Simulation summary

Calculations on the (110) face of Ti₄VGe₃ (I4/mcm) with r2SCAN yield a work function of 4.52 eV.

Calculations on Rb₂CuVS₄ (Fddd) with HSE06 yield a calculated electronic band gap of 2.32 eV.